Calculated properties

Task: estimate the r²SCAN+rVV10 result for the reaction O-H* + SnMe(NMe2)3 → O-SnMe(NMe2)2* + HNMe2 (first ligand exchange) on amorphous InGaZnO₄ surface with 6.9 OH groups per square nanometer (in-plane supercell area of 1.16 nm²) (remark: this method missed its lab check on barriers; no saddle was found; one patch of a glass that a learned potential made; the barrier from the intact adsorbed state is unknown).
Answer: activation barrier (from the start of the path) 0.00 eV and overall barrier (largest rise from any state to a later one, desorption included) 0.91 eV

Task: estimate the rev-vdW-DF2//r²SCAN+rVV10 result for the reaction TiCl4 → TiCl3* + Cl* (dissociative adsorption) on bare TiO₂ anatase (101) (in-plane supercell area of 1.16 nm²) (remark: r2SCAN+rVV10 missed its lab check on barriers).
Answer: activation barrier (from the adsorbed state) 0.23 eV, transition-state energy (relative to the separated reactants) -1.14 eV, reverse barrier 0.25 eV and overall barrier (largest rise from any state to a later one) 0.23 eV

Q: What does rev-vdW-DF2//r²SCAN+rVV10 give for the reaction N-H* + BMe3 → N-BMe2* + CH4 (first ligand exchange) on β-Si3N4(0001) with 6.0 NH2 and 6.0 NH per nm² (1.50 nm² cell) (remark: r2SCAN+rVV10 missed its lab check on barriers)?
A: The activation barrier (from the adsorbed state) is 1.46 eV, the transition-state energy (relative to the separated reactants) is 0.64 eV, the reverse barrier (from the adsorbed products) is 2.14 eV and the overall barrier (largest rise from any state to a later one, desorption included) is 1.46 eV.

Q: What does r²SCAN+rVV10 give for the ligand transfer F* + SiHCl(CH3)2 → H* + SiFCl(CH3)2, which hands H to a top Al atom (originally bonded to 5 F) on α-AlF₃(011̄2) at the pentacoordinated surface site (surface area of 1.92 nm² per cell) (remark: this method missed its lab check on barriers; a lower path may exist)?
A: The activation barrier (from the adsorbed state) is 2.09 eV, the transition-state energy (relative to the separated reactants) is 1.00 eV and the reverse barrier (from the adsorbed products) is 0.09 eV.

Q: What does rev-vdW-DF2//r²SCAN+rVV10 give for the etch step (*Ge)2(*GeH)Ge(NH2) + HCl(g) → (*Ge)2GeCl(NH2) + *GeH2 (HCl breaking the Ge-Ge dimer bond) on Ge(100)-(2×1), with one H on each dimer atom (1.28 nm² cell) (remark: r2SCAN+rVV10 missed its lab check on barriers; a higher saddle may lie on the way; a proton is already shared or passed in the adsorbed state)?
A: The activation barrier (from the adsorbed state) is 1.69 eV.

Q: What does HSE06-D3(BJ)//r²SCAN+rVV10 give for the etch step F(g) → F (on its neighbour Si), with the surface's Si-Si parted (the first reaction of F• near the Ge-Si back bond of (*Ge)(*Si)(*SiF)GeF) on (100)-(2×1) Si₀.₅Ge₀.₅ with one F on each dimer atom (near the site: one Si atom starts bonded to Si at 2.34, Si at 2.37, Si at 2.37, Ge at 2.40 Å, 1.22 nm² cell) (remark: this method missed its lab check on barriers; a barrierless path may exist; a lower path may exist; another bond may react more easily; its electronic state is in doubt; one random arrangement of the alloy; semilocal DFT tends to lower or remove radicals' barriers; the etchant has already bound at the start; the saddle may be that of another motion)?
A: The activation barrier (from the start of the path) is 0.73 eV and the transition-state energy (relative to the separated reactants) is -2.20 eV.

Q: What does HSE06-D3(BJ)//r²SCAN+rVV10 with a CCSD(T) cluster correction give for the reaction O-Si(SiCl3)Cl2* + H2O + NH3 → O-Si(SiCl3)Cl(OH)* + NH3·HCl (co-reactant's ligand exchange; following O-H* + Si2Cl6 → O-Si(SiCl3)Cl2* + HCl; the grafted Si is bonded to one O of the surface; SiCl3 = trichlorosilyl) on α-cristobalite SiO₂(101) slab with 4.9 single Si–OH groups per square nanometer of surface (in-plane supercell area of 1.63 nm²) (remark: r2SCAN+rVV10 missed its lab check on barriers)?
A: The activation barrier (from the adsorbed state) is 0.26 eV, the transition-state energy (relative to the separated reactants) is -0.94 eV and the reverse barrier (from the adsorbed products) is 1.16 eV.

Task: estimate the rev-vdW-DF2//r²SCAN+rVV10 result for the reaction SiH3CH3(g) → SiH2CH3* + H* (dissociative adsorption) at the two atoms of one dimer (bare Si and bare Si) on clean Si(001)-2×1, strained by +1.5% in its plane (2.44 nm² cell) (remark: r2SCAN+rVV10 missed its lab check on barriers).
Answer: activation barrier (from the adsorbed state) 0.36 eV and overall barrier (largest rise from any state to a later one) 0.36 eV